| crystal | space group | theory | remark | mixing enthalpy with respect to P2/m Sc$_5$AlN$_6$ and P2/m In$_5$AlN$_6$ [meV per atom] |
|---|---|---|---|---|
| AlIn$_3$Sc$_2$N$_6$ | P2/m | LDA | doubtful: it includes the strain energy of another functional's geometry | 55.02 |